CsVAs2O7 (C2), +1.5% biaxial strain in the (010) plane; PBEsol; volume: 19.2 Å³/atom
AlCo2Cu (P4/mmm, No. 123); r²SCAN (remark: doubtful); volume: 11.4 Å³/atom